Formula & Space group & System & Theory & Remark & Result \\
\hline
SnZnSi2O6 & R3 & - & HSE & - & computed smallest direct gap 4.147 eV; median energy of the optical transitions 10.02 eV \\
MgBa$_{2}$S$_{3}$ & P$\bar{3}$m1, no. 164 & - & SevenNet-0 (machine-learned potential) & - & energy of formation -1.78 eV per atom \\
Al$_{6}$OsReU$_{4}$ & P$\bar{3}$m1, no. 164 & [0001] axis strained uniaxially by +4.5% & PET-OMat-S (machine-learned potential) & - & volume 18.5 Å³ per atom \\
Si$_{8}$Ge$_{3}$C$_{3}$Sn$_{2}$ & Pm, no. 6 & P = 3 GPa & WC & - & density of states within about 0.4 eV of the Fermi level 0.133 states/eV per atom \\
AlPtFe$_{2}$C & P4/mmm, no. 123 & - & LDA & doubtful & transverse speed of sound in a polycrystal 2.897 km/s; elastic Debye temperature 434.5 K \\
C10H6Cl2N2S2 & P-1 & at 2 GPa & r²SCAN+D3(BJ) & without LO-TO splitting & top optical phonon 3245 cm⁻¹ \\
As2InSe4Cl & C2/m & - & GGA-PBEsol & - & energy of formation -0.29 eV per atom \\
Hf4Se7Te & P3m1 & - & r²SCAN+D3(BJ) & - & computed band gap 0.00 eV \\